Simulation summary

Formula; Symmetry; Functional; Largest site-resolved magnetic moment [Bohr magnetons]; J_s [T]; Lowest energy among non-FM spin configurations, referenced to FM [meV per magnetic atom]
AgMnCrO4; Imma; r2SCAN meta-GGA; 2.70; 0.89; 5